gas-phase dissociative ionization e⁻ + SiEt(OMe)2 → Si(OMe)2⁺ + C2H5 + 2 e⁻ | CCSD(T)//ωB97X-D3(BJ) (remark: not checked against measurements) | thermochemical threshold at 0 K: 10.10 eV
gas-phase dissociative ionization e⁻ + aniline → C6H6N (SMILES [NH]c1ccccc1) + H⁺ + 2 e⁻ | PBE0-D3(BJ)//ωB97X-D3(BJ) | thermochemical threshold at 0 K: 17.42 eV